Calculated properties

1. NiAgSe3 (C2/m), (010) surface, 5.8 Å film: HSE06 ionization energy 5.73 eV
2. BaTiO3(001) surface (C2/m), 18.1 Å film: HSE06 ionization energy 7.04 eV
3. Ga5AlP4As2(010) surface (Cm), 11.7 Å film: optB88-vdW ionization energy 5.36 eV
4. CdZn2S2Te(11-20) surface (P3m1), 6.1 Å film: SG4 ionization energy 5.47 eV
5. ZrRhAs (F-43m), (110) surface, 4.3 Å film: LDA ionization energy 4.20 eV
6. Tl6SePo2(001) surface (C2/m), 8.2 Å film: PBEsol ionization energy 4.18 eV
7. Pb2CdO2I2 (C2/m), two-dimensional (2D) nanosheet, 2 layers: LDA ionization energy 5.81 eV
8. CsKO (C2/m), (001) surface, 6.8 Å film: PBEsol ionization energy 2.05 eV